Computed values

Crystal	Case	Theory	Remark	Result
non-crystalline SiO2 with 4.1 surface OH groups per square nanometer	HfCl4 adsorbed on a full inhibitor layer of 1,2,4-triazole (bound by triazole + OH* → C2H2N3* + H2O; 3.4 per nm²), lateral cell area: 1.45 nm²	transition-state theory on r²SCAN+rVV10	not checked against measurements; one patch of a glass that a learned potential made; the slab has a lower form; with estimated vibrations	Arrhenius activation energy of molecular desorption (250 °C) 1.59 eV; log10 of the prefactor of molecular desorption in s⁻¹ (250 °C) 18.0; log10 of the rate constant of molecular desorption in s⁻¹ (150 °C) -1.0; log10 of the rate constant of molecular desorption in s⁻¹ (250 °C) 2.6; log10 of the rate constant of molecular desorption in s⁻¹ (350 °C) 5.1
pristine (100) surface of TiN	bis(ethylbenzene)molybdenum adsorbed on a full inhibitor layer of trimethoxy(propyl)silane (bound by Si(nPr)(OMe)3 → SiC5H13O2* + CH3O*; 1.7 per nm²), less one molecule per cell,, lateral cell area: 1.78 nm²	transition-state theory on rev-vdW-DF2//r²SCAN+rVV10	not checked against measurements; its electronic state is in doubt; with estimated vibrations	Arrhenius activation energy of molecular desorption (250 °C) 0.69 eV; log10 of the rate constant of molecular desorption in s⁻¹ (150 °C) 10.2; log10 of the rate constant of molecular desorption in s⁻¹ (250 °C) 11.8; log10 of the rate constant of molecular desorption in s⁻¹ (350 °C) 12.8